Calculated properties

Within r²SCAN+rVV10, a surface Al atom (bonded to 3 O, and to Cl of the adsorbate; 0.3 Å above the adsorbate-free surface's top heavy atom) beside intact adsorbed SiHCl3 on clean α-Al₂O₃(0001) surface (at a coverage of 0.73/nm²) (remark: at best metastable, as a reacted form is lower; a bond of the surface opens) is found to have an Al-O bond length (min) of 1.72 Å, a maximum Al–O bond length of 1.73 Å and a substrate–adsorbate bond distance d(Al–Cl) of 2.24 Å.